PtMn3Nb2 [R-3m] | DFT (r2SCAN) | 4d-projected electron count per Nb site in the occupied bands 4.4 | centre of gravity of the occupied Nb 4d states with respect to the Fermi energy -1.91 eV | 3d-projected electron count per Mn site in the occupied bands 5.6 | centre of gravity of the occupied Mn 3d states with respect to the Fermi energy -2.93 eV | 5d-projected electron count per Pt site in the occupied bands 8.8 | centre of gravity of the occupied Pt 5d states with respect to the Fermi energy -4.62 eV
Fe2Co2Ni5 [C2/m] | DFT (r2SCAN) | 3d-projected electron count per Fe site in the occupied bands 6.6 | centre of gravity of the occupied Fe 3d states with respect to the Fermi energy -3.37 eV | 3d-projected electron count per Co site in the occupied bands 7.8 | centre of gravity of the occupied Co 3d states with respect to the Fermi energy -2.81 eV | 3d-projected electron count per Ni site in the occupied bands 8.8 | centre of gravity of the occupied Ni 3d states with respect to the Fermi energy -2.43 eV
Rh3YSiB [P-6m2] | DFT (r2SCAN) | shortest Rh–B bond length 2.27 Å | shortest Rh–Si bond length 2.36 Å | shortest Y–B bond length 3.16 Å
GaCo2Ge [P4/mmm] | DFT (r2SCAN) | worst-axis resistivity scaling figure of merit ρ0 × λ 10.9 ×10⁻¹⁶ Ω m² | spin polarization of the current 48 %
Rb2PbThSe4 [P2/m] | r2SCAN+rVV10 | electron effective mass me* along the b direction 0.54 m₀ | [101]-direction electron mass 0.75 m₀ | electron m* at 6° relative to [10−1] 7.4 m₀
Tl2BeGeS4 [I-4] | DFT (r2SCAN) | atomic volume 23.4 Å³/atom
PdNbTi2 [P4/mmm] | DFT (r2SCAN) | bandwidth of hyperbolic dispersion 0.00 eV | average interband dielectric loss factor ε″ over the 800–2500 nm band 54
Al9Ag4Ba [I4/mcm] | DFT (r2SCAN) | lightness (L*) 87 | a* -1 | b* value 1 | C*ab 2